Simulation summary

We ran r2SCAN meta-GGA on Rh₂TaCa(100) [P4/mmm] (outermost layer a half-occupied layer of Rh, subsurface CaTa) and found that its Rh surface-atom displacement along the outward normal, referenced to the slab center is -0.26 Å.
We ran r2SCAN meta-GGA on the (100) surface of FeCr2Se4 [C2/m] (ending in Cr over Se) and found that its Cr surface-atom displacement along the outward normal, referenced to the slab center is -2.69 Å.